{"compound": "lone In adatom on TiN(111) with a complete NH adlayer where the next N atoms would sit", "method": "rev-vdW-DF2", "remark": "the same calculation in r2SCAN+rVV10 missed its lab check on metal adatoms; an idealized termination", "ΔE_ads from the free atom (negative = exothermic) [eV]": -1.898}
{"compound": "a single Mo adatom on two layers of pseudomorphic Ru on Pt(111)", "method": "RPBE", "remark": "the same calculation in r2SCAN+rVV10 missed its lab check on metal adatoms; the added element's arrangement is assumed", "ΔE_ads from the free atom (negative = exothermic) [eV]": -4.644}
{"compound": "single silicon atom on the (100) face of gold", "method": "RPBE", "remark": "not checked against measurements", "ΔE_ads from the free atom (negative = exothermic) [eV]": -4.496}
{"compound": "single-atom Mg on monolayer h-BN", "method": "r2SCAN+rVV10", "remark": "this method missed its lab check on metal adatoms", "ΔE_ads from the free atom (negative = exothermic) [eV]": -0.140}